DFT results

We ran rev-vdW-DF2//r2SCAN+rVV10 on O₃ on the Ge(100)-(2×1):Cl surface, one Cl on every dimer atom (coverage 0.78 per nm², intact) (remark: not checked against measurements; distant slab atoms move, so it may depend on the cell's size; at best metastable, as a reacted form is lower in r2SCAN+rVV10; a bond of the surface opens) and found that its binding energy to the surface (negative if bound) is -1.52 eV.